HSE06 run on GaAl2Te3 (C2/m, #12) finished: theoretical band gap = 2.01 eV
r2SCAN+U ΔSCF, scaled to measurement run on Gd3ScO6 (Cmc21, #36) finished: estimated energy of Ce³⁺'s lowest 4f-5d absorption = 2.45 eV
r2SCAN run on Ba3Ge2Si2Se (I4cm, #108) finished: bulk modulus = 36 GPa
r2SCAN run on Sc2Si2O7 (P41212) finished: density = 3.64 g/cm³, energy above competing phases = 26 meV/atom, cohesive energy = 6.80 eV/atom; vs measured: Sc2Si2O7 (thortveitite, C2/m): density 3.3 g/cm³